crystal & symmetry & system & theory & remark & result \\
\hline
URuAl & P-62m & neutral Al-on-Ru antisite (next to 6 Al and 3 U), 27-atom cell & LDA & - & density of states within about 0.4 eV of the Fermi energy 1.866 states/eV per atom; spin polarization ratio near the Fermi energy 41.59 %; net spin magnetisation per cell 13.55 μB; maximum site-projected spin moment 1.456 μB \\
intermetallic ZrPd$_{3}$ & I4/mmm & - & HSE12 & - & density of states within about 0.4 eV of the Fermi energy 0.248 states/eV per atom \\
intermetallic La$_{2}$Pt$_{4}$NiGa$_{3}$ & P-4m2 & V$_\text{Ga}^{0}$ (5-fold site), 30-atom cell & HISS & - & density of states within about 0.4 eV of the Fermi energy 0.419 states/eV per atom \\
intermetallic Pd$_{2}$ZnIn & P4/mmm & Hg$_\text{In}$, 1 in 8 & r2SCAN & - & density of states within about 0.4 eV of the Fermi energy 0.360 states/eV per atom \\
iron rhodium sulfide FeRh$_{2}$S$_{4}$ & I4$_{1}$/amd & Ni$_\text{Fe}$, 1 in 4 & LDA & - & density of states within about 0.4 eV of the Fermi energy 0.531 states/eV per atom \\
Pt$_{2}$Ti$_{2}$S$_{3}$Se$_{5}$ & Pm & - & LDA & - & density of states within about 0.4 eV of the Fermi energy 0.267 states/eV per atom \\
La2PoTe & P4/mmm & - & BEEF-vdW & - & density of states within about 0.4 eV of the Fermi energy 0.995 states/eV per atom; mixing enthalpy with respect to Fm-3m LaPo and Fm-3m LaTe 8.277 meV per atom \\
Ni6SiSb & P4/mmm & Bi substituting for Si, 1 in 4 & PBEsol & - & density of states within about 0.4 eV of the Fermi energy 0.675 states/eV per atom \\
molybdenum gallium carbide Mo$_{2}$GaC & R3m & Si$_\text{C}$, 1 in 7 & PBEsol & - & density of states within about 0.4 eV of the Fermi energy 0.556 states/eV per atom \\
nickel antimonide NiSb$_{2}$ & Pa-3 & - & HSE06 & - & density of states within about 0.4 eV of the Fermi energy 0.259 states/eV per atom \\
intermetallic RuCo$_{2}$Cu & R3m & Mn$_\text{Co}$ (site 4 of 4), 25% Mn & MS1 & - & density of states within about 0.4 eV of the Fermi energy 0.985 states/eV per atom; spin polarization ratio near the Fermi energy -22.01 %; net spin magnetisation per cell 8.339 μB; maximum site-projected spin moment 3.031 μB \\
manganese copper cobalt selenide Mn$_{2}$CuCoSe$_{4}$ & P-42m & - & r2SCAN-L & doubtful & density of states within about 0.4 eV of the Fermi energy 0.361 states/eV per atom; spin polarization ratio near the Fermi energy 95.39 %; maximum site-projected spin moment 3.785 μB \\
A15 Cr$_{3}$Si & - & Sn$_\text{Si}$, 1 in 8 & PBEsol & - & density of states within about 0.4 eV of the Fermi energy 0.707 states/eV per atom \\
alpha-IrV & Cmmm & - & LDA & - & density of states within about 0.4 eV of the Fermi energy 0.770 states/eV per atom \\
NbMoAg2Al4 & Pmm2, No. 25 & - & r2SCAN+SOC & - & density of states within about 0.4 eV of the Fermi energy 0.634 states/eV per atom \\
intermetallic Ta$_{3}$TiMo$_{2}$Pt$_{2}$ & I4mm & - & HSEsol & - & density of states within about 0.4 eV of the Fermi energy 0.563 states/eV per atom \\
intermetallic Ba$_{4}$Sn$_{2}$Bi$_{5}$ & P-1 & V$_\text{Sn}^{0}$, 33-atom cell & HSE06 & - & density of states within about 0.4 eV of the Fermi energy 0.385 states/eV per atom \\
intermetallic PtPd$_{2}$Ni$_{9}$ & P4/mmm & Zn$_\text{Pt}$, 1 in 4 & PBEsol & - & density of states within about 0.4 eV of the Fermi energy 1.463 states/eV per atom; spin polarization ratio near the Fermi energy -58.69 %; net spin magnetisation per cell 27.07 μB; maximum site-projected spin moment 0.725 μB \\
RuNiCu2Al4 & Amm2 & Cd substituting for Al (site 1 of 2), 1 in 16 & PBEsol & - & density of states within about 0.4 eV of the Fermi energy 0.320 states/eV per atom \\
RhIn2S4 & Imma & N substituting for S (next to 3 In and 1 Rh), 1 in 16 & r2SCAN+SOC & - & density of states within about 0.4 eV of the Fermi energy 0.238 states/eV per atom \\
β-MoGe2 & I4/mmm & Cd substituting for Mo, 1 in 9 & r2SCAN & - & density of states within about 0.4 eV of the Fermi energy 0.252 states/eV per atom \\
rock-salt CdTe & Fm-3m & - & PBEsol+SOC & - & density of states within about 0.4 eV of the Fermi energy 0.457 states/eV per atom \\
Ti5Si & R32 & neutral N interstitial, 24-atom cell & r2SCAN & - & density of states within about 0.4 eV of the Fermi energy 0.899 states/eV per atom \\
Si$_{5}$C & P2/m & Si$_\text{i}^{0}$, 24-atom cell & WC & - & density of states within about 0.4 eV of the Fermi energy 0.153 states/eV per atom \\